Calculated properties

gaseous c-C5HF7 (name: 1,3,3,4,4,5,5-heptafluorocyclopentene) was studied in G0W0@ωB97X-D3(BJ)//ωB97X-D3(BJ) (remark: not checked against measurements), where its BE of occupied level 23 (levels counted from the highest, degeneracies grouped) equals 28.6 eV, its BE of occupied level 24 (levels counted from the highest, degeneracies grouped) equals 38.4 eV, its BE of occupied level 25 (levels counted from the highest, degeneracies grouped) equals 39.9 eV and its BE of occupied level 26 (levels counted from the highest, degeneracies grouped) equals 40.6 eV.